Computed values

Crystal  Symmetry  System  Method  Remark  Result
CaSn2S3  P-3m1  at 4.5 GPa  LDA  -  median energy of the optical transitions 3.190 eV
Sr5BiPO2  Cm  -  PBEsol  -  median energy of the optical transitions 3.392 eV; hole mass (harmonic mean over directions) 0.930 m_e
Zr2HfS2Se4  P3m1  +1.5% biaxial strain in the (0001) plane  HSE06+BSE  -  median energy of the optical transitions 3.456 eV
zinc metavanadate  C2  -  r²SCAN  -  median energy of the optical transitions 5.873 eV
La4HfZrO10  Amm2  -  PBEsol  -  median energy of the optical transitions 8.330 eV
PdGeS  Pca21  +0.75% biaxial strain in the (010) plane  mBJ  -  median energy of the optical transitions 2.360 eV
Na4Y2ScInS8  C2/m  +2% biaxial strain in the (100) plane  PBEsol  -  median energy of the optical transitions 5.363 eV; energy relative to the unstrained cell 5.123 meV/atom; mean in-plane stress, positive in tension 1.971 GPa
bismuth(III) fluoride  P63/mmc  -  PBEsol  -  median energy of the optical transitions 7.465 eV
β-nickelous oxalate  -  -  HSE06  doubtful: the result may have an error that comes from the set-up or the analysis  median energy of the optical transitions 12.33 eV
lanthanum indium oxide  Pm-3m  -  r²SCAN  -  median energy of the optical transitions 6.991 eV
Y2Ga4ScAlN8  Amm2  -3% uniaxial strain along [001]  r²SCAN  -  median energy of the optical transitions 6.444 eV
Ca3MgS4  Cmmm  -  LDA  -  median energy of the optical transitions 5.988 eV
Ag4C4N4Te3S  Pm  +1.5% biaxial strain in the (001) plane  r²SCAN  -  median energy of the optical transitions 5.616 eV
Cs3H2F  Immm  -  r²SCAN  -  median energy of the optical transitions 9.968 eV; energy relative to the Cmcm structure -0.96 meV/atom
LiNbO3-type zinc metagermanate  R3c  -0.8% biaxial strain in the (11-20) plane  r²SCAN  -  median energy of the optical transitions 10.48 eV; energy relative to the unstrained cell 1.806 meV/atom; mean in-plane stress, positive in tension -3.379 GPa
K6OSe2  P-3m1  +4.5% shear strain between [1-100] and [0001]  PBEsol  -  median energy of the optical transitions 5.378 eV; energy relative to the unstrained cell 2.214 meV/atom; shear stress 0.549 GPa
CaMg3Ge8O20  Pm  -  r²SCAN  -  median energy of the optical transitions 11.08 eV
InAl2As3  Cc  -  HSE06  -  median energy of the optical transitions 5.012 eV
2H delafossite YCuO2  -  -3% biaxial strain in the (0001) plane  G0W0+BSE  -  median energy of the optical transitions 6.025 eV
Pb2HgO2Cl2  C2/m  +2.4% biaxial strain in the (010) plane, other dimensions held  r²SCAN+rVV10  -  median energy of the optical transitions 6.594 eV; energy relative to the unstrained cell 5.120 meV/atom; mean in-plane stress, positive in tension 1.717 GPa
ScBiSb2S3Te3  Pm  -  HSE06+BSE  -  median energy of the optical transitions 2.767 eV
Cs3TlF6  I4/mmm  -  r²SCAN  -  median energy of the optical transitions 13.39 eV
FrNa2LiCu2P2  C2/m  at 1 GPa  PBEsol  -  median energy of the optical transitions 2.763 eV
tetragonal tungstic oxide  P4/ncc  +1.5% uniaxial strain along [001], other dimensions held  r²SCAN  -  median energy of the optical transitions 5.206 eV; energy relative to the unstrained cell 1.258 meV/atom; uniaxial stress, positive in tension 2.288 GPa
CsAgCdSe2  I-4m2  -  G0W0+BSE  -  median energy of the optical transitions 5.476 eV
Ca3CdO4  Pmmm  -  BLYP  -  median energy of the optical transitions 8.047 eV
MgPb5Se6  R32  -  r²SCAN  -  median energy of the optical transitions 3.704 eV
Ga3AlSe3S  P3m1  at 1.5 GPa  rev-vdW-DF2  -  median energy of the optical transitions 4.695 eV
PbMg2Cl6  P-31m  -  HSE06+BSE  -  median energy of the optical transitions 6.881 eV
Ag3CuS2  I41/a  +1.6% biaxial strain in the (001) plane  r²SCAN+D4  -  median energy of the optical transitions 4.143 eV
GeF4  I-43m  at 2 GPa  AK13  -  median energy of the optical transitions 15.44 eV
BaLa2PdO5  P4/mbm  -  rSCAN  -  median energy of the optical transitions 7.422 eV